Computed values

Within r2SCAN on r2SCAN+rVV10 geometries, a surface Hf atom (bonded to 6 O, and to N of the adsorbate; 1.8 Å below the adsorbate-free surface's top heavy atom) beside intact adsorbed HNMe2 on hydroxylated m-HfO2(-111) with terminal and bridging OH coverages of 2.3 and 2.3 nm⁻² (at a coverage of 0.76/nm²) is found to have a Bader atomic charge q(Hf) in the electronic ground state of 2.65 e and a net Bader charge of the core-ionized hafnium atom, core-hole charge included of 2.77 e.